First-principles data

r2SCAN+rVV10 run on vitreous SrTiO₃, reaction Sr-O + HF → Sr-F + H-O of one molecule with one Sr-O bond, typical Sr–O bond of 2.66 Å, with 6 O around the attacked Sr and 1 Ti plus 3 Sr on the leaving O, at angles of 96°, 98° and 107° to the bond, after reaction (remark: a learned potential made the glass; other bonds change too; the molecule falls apart with no barrier) finished: distance between the attacked Sr and the leaving O = 3.36 Å, distance between the attacked Sr and the F of the molecule = 2.43 Å, distance between the F of the molecule and the transferred H = 3.18 Å, distance of the transferred hydrogen atom from the leaving oxygen atom = 1.02 Å